Calculated properties

At the HSE06 hybrid DFT level, C on O's site next to La on Zr's site in monoclinic ZrO2 (P21/c) (in its lowest form at each charge) (remark: the supercell may bias an open shell's anisotropy; not checked against measurements) shows a transition level above the valence band top at a hydrostatic volume change of -1.5% (0/-1) of 3.253 eV, a transition level above the valence band top at a hydrostatic volume change of +1.5% (0/-1) of 3.319 eV, a transition level above the valence band top at +2% biaxial strain in the (001) plane (0/-1) of 3.207 eV, a transition level above the valence band top at -1% strain under uniaxial stress along [100] (0/-1) of 3.277 eV and a transition level above the valence band top at +1% strain under uniaxial stress along [100] (0/-1) of 3.282 eV.
At the HSE06 hybrid DFT level, a Hf–vacancy defect pair (HfY–VO) in cubic yttrium sesquioxide (Ia-3, cubic) (global-minimum configuration found for each charge state) (remark: the supercell may bias an open shell's anisotropy; not checked against measurements) shows a transition level above the valence band top at a hydrostatic volume change of -1.5% (0/-1) of 5.425 eV, a transition level above the valence band top at a hydrostatic volume change of +1.5% (0/-1) of 5.295 eV, a transition level above the valence band top at -2% biaxial strain in the (001) plane in the most favourable orientation (0/-1) of 5.427 eV, a transition level above the valence band top at +2% biaxial strain in the (001) plane in the most favourable orientation (0/-1) of 5.202 eV, a transition level above the valence band top at -1% strain under uniaxial stress along [110] in the most favourable orientation (0/-1) of 5.358 eV and a transition level above the valence band top at +1% strain under uniaxial stress along [110] in the most favourable orientation (0/-1) of 5.328 eV.
At the HSE06 hybrid DFT level, a F–Zr defect pair (FO–ZrSi) in alpha-quartz silicon(IV) oxide (P3221, trigonal) (global-minimum configuration found for each charge state) (remark: not checked against measurements) shows a transition level above the valence band top at a hydrostatic volume change of -1.5% (+1/-1) of 5.236 eV, a transition level above the valence band top at a hydrostatic volume change of +1.5% (+1/-1) of 5.162 eV, a transition level above the valence band top at -2% biaxial strain in the (001) plane (+1/-1) of 5.296 eV, a transition level above the valence band top at +2% biaxial strain in the (001) plane (+1/-1) of 5.084 eV, a transition level above the valence band top at -1% strain under uniaxial stress along [100] in the most favourable orientation (+1/-1) of 5.221 eV and a transition level above the valence band top at +1% strain under uniaxial stress along [100] in the most favourable orientation (+1/-1) of 5.163 eV.
According to HSE06 hybrid DFT, Rh replacing Mg (RhMg) in magnesium monoxide (global-minimum configuration found for each charge state) (remark: the supercell may bias an open shell's anisotropy; not checked against measurements) has a transition level above the valence band top at a hydrostatic volume change of -1.5% (0/-1) of 4.524 eV, a transition level above the valence band top at a hydrostatic volume change of +1.5% (0/-1) of 4.357 eV, a transition level above the valence band top at -2% biaxial strain in the (001) plane in the most favourable orientation (0/-1) of 4.705 eV, a transition level above the valence band top at +2% biaxial strain in the (001) plane in the most favourable orientation (0/-1) of 4.347 eV, a transition level above the valence band top at -1% strain under uniaxial stress along [110] in the most favourable orientation (0/-1) of 4.482 eV and a transition level above the valence band top at +1% strain under uniaxial stress along [110] in the most favourable orientation (0/-1) of 4.379 eV.